First-principles data

* a 4-atom Co cluster on monolayer WS2, lowest form found, unreacted with the surface: GGA-PBEsol (remark: the same calculation in r2SCAN+rVV10 missed its lab check; rests on an intact structure that is metastable against reacting with the surface) binding energy of one atom to the rest of the adsorbed cluster, relative to an isolated adatom (positive if bound) 0.80 eV, E$_{frag}$ (2 + 2 atoms, fragments adsorbed) 1.23 eV
* an interstitial H2 molecule in amorphous Ga-Zn oxide (Ga:Zn = 1:1): DD-PBE0 (remark: a learned potential made the glass; not checked against measurements) SD of min. single-hop barrier over void-adjacent sites (H$_{2}$ → metal-bound H + OH, charge 0) 0.37 eV, standard deviation across sites next to voids of the minimum single-jump diffusion barrier of H$_{2}$ (q = 0) 0.44 eV
* HfSiO4 (space group I41/amd), Ti on Hf's site next to interstitial H, charge +1, C1 symmetry, local vibrational mode: the highest of 4, mainly a stretch of O-H: r²SCAN H→D isotope shift of the defect's harmonic vibrational frequency -917.4 1/cm, H/D wavenumber ratio in the harmonic approximation on deuteration of the defect 1.374, harmonic isotopic shift on replacing ¹⁶O with ¹⁸O at a site 0.99 Å from the defect's H -10.7 1/cm
* nickel solute at the Σ9 (114)[1-10] coincidence-site-lattice symmetric tilt boundary in bcc tungsten, solute concentration at the boundary of 1 atom/0.85 nm²: r²SCAN (remark: only its sign was checked against measurements) Rice-Wang change in work of separation per solute atom, solute left in its as-cleaved position (negative if embrittling) -0.48 eV, Δ(2γ_int), solute left at its as-cleaved site -0.09 J m-2
* Ta (space group Im-3m, no. 229), vacancy-assisted diffusion of substitutional Ru on Ta sites, path: the lowest for long-range travel: GGA-PBEsol (remark: this method missed its lab check) activation energy for migration under hydrostatic strain, volume change -1.5% 1.895 eV, activation energy for migration under hydrostatic strain, volume change +1.5% 1.831 eV, activation energy for migration in the most favorable orientation, (110) biaxial strain of -2% 1.835 eV, activation energy for migration in the most favorable orientation, (110) biaxial strain of +2% 1.751 eV, minimum hopping barrier among orientations at ε = -1% under uniaxial stress σ ∥ [100] 1.865 eV, minimum hopping barrier among orientations at ε = +1% under uniaxial stress σ ∥ [100] 1.854 eV
* the gas-phase reaction Zn(C2H5)(acac) → Zn(C2H5) + acac, acac: acetylacetonate: a collision-limit estimate on PBE0-D3(BJ) with Lindemann falloff (remark: not checked against measurements) log10 of an upper bound on the rate constant in s⁻¹ at 300 °C, in 100 Pa of N$_{2}$ -15.4
* N in place of one Al atom 2.2 Å below the Al/Rh-terminated RhAl(110) surface, N relaxes off the site: rev-vdW-DF2 N height above the topmost atoms of the clean surface -0.91 Å, off-site relaxation distance of nitrogen 1.75 Å, minimum N–Al interatomic distance 1.88 Å, minimum N–Rh interatomic distance 1.98 Å, partial charge on N from Bader analysis -1.22 e, max. host atom displacement 0.60 Å
* β-Si$_{3}$N$_{4}$(0001) surface with OH and NH densities of 6.0 and 6.0 nm⁻², respectively, reaction O-H* + HfCp2Cl2 → O-Hf(C5H5)2Cl* + HCl (HfCp2Cl2 = dichlorobis(cyclopentadienyl)hafnium), 10 Pa gas pressure, 1.50 nm² cell: transition-state theory on ωB97M-V//r2SCAN+rVV10 (remark: r2SCAN+rVV10 missed its lab check on sticking probabilities; the saddle may be that of another motion; the slab has a lower form) log10 of the net rate per site in s⁻¹ at 150 °C, ignoring competing reactions 0.2, log10 of the net rate per site in s⁻¹ at 250 °C, ignoring competing reactions 0.0, log10 of the net rate per site in s⁻¹ at 350 °C, ignoring competing reactions -0.2, log10 of the net rate per site in s⁻¹ at 450 °C, ignoring competing reactions -0.3
* OH-terminated amorphous HfO$_{2}$ (6.7 OH nm⁻²), reaction O-H* + Hf(NMe2)4 → O-Hf(NMe2)3* + HNMe2 (Hf(NMe2)4 = tetrakis(dimethylamido)hafnium) at a full inhibitor layer of (dimethylamino)trimethylsilane (bound by SiMe3(NMe2) + H* → SiC3H9* + C2H7N; 2.5 per nm²), less one molecule per cell,, simulation cell cross-section 1.19 nm²: HSE06-D3(BJ)//r2SCAN+rVV10 (remark: not checked against measurements; from a constrained structure, not a true saddle; one patch of a glass that a learned potential made) transition-state energy relative to the separated reactants -1.22 eV, transition-state energy difference between the inhibited and uninhibited surfaces (inhibited − uninhibited, each at its best site) 0.84 eV
* gas-phase dissociative electron attachment e⁻ + CH2SiMe3 → CH3Si(CH2)CH3⁻ + CH3, parent molecule: trimethylsilylmethyl radical: PBE0-D3(BJ)//ωB97X-D3(BJ) (remark: not checked against measurements) thermochemical threshold at 0 K 2.43 eV
* the reaction CH3NC(CH3)O* → CH3C(O)NCH2* + H* on Ni(111): rev-vdW-DF2 (remark: this method missed its lab check) activation energy (E$_{a}$) relative to the adsorbed reactant state 0.67 eV
* Al(111) with its terrace covered by 8.2 F per nm², etch step *AlF + *F → AlF2(g) (the Al is an adatom, and takes F from the terrace), 1.10 nm^2 surface supercell: RPBE//r2SCAN+rVV10 (remark: not checked against measurements; the initial surface has a lower form) reaction energy to the most stable adsorbed product state found -0.72 eV
* one H2O molecule on free-standing pristine monolayer InSe: transition-state theory on RPBE-D3(0) on r2SCAN+rVV10 geometries (remark: not checked against measurements; bonds of the sheet break open; rough, by a factor of ten or more; no tunnelling) log10 of the permeation rate per pore in s⁻¹ from the gas at 1 bar and 25 °C -28.1, log10 of the permeation rate per pore in s⁻¹ from the gas at 1 bar and 400 °C -10.0
* the gas-phase dissociative ionization e⁻ + CuCl(PH3) → CuCl + PH3⁺ + 2 e⁻: ωB97M-V//ωB97X-D3(BJ) (remark: not checked against measurements) thermochemical threshold at 0 K 11.48 eV
* gaseous CuO, name: copper monoxide: PBE0-D3(BJ)//ωB97X-D3(BJ) (remark: not checked against measurements) ionization energy without geometry relaxation 9.26 eV, electron affinity (adiabatic) 1.41 eV, vertical photodetachment energy of the anion 1.42 eV
* gaseous TaF4(NHtBu), name: (tert-butylamido)tetrafluorotantalum: B2GP-PLYP-D3(BJ)//ωB97X-D3(BJ) (remark: not checked against measurements) ionization energy without geometry relaxation 10.14 eV, VEA 0.24 eV, electron affinity (adiabatic) 0.75 eV, vertical photodetachment energy of the anion 1.42 eV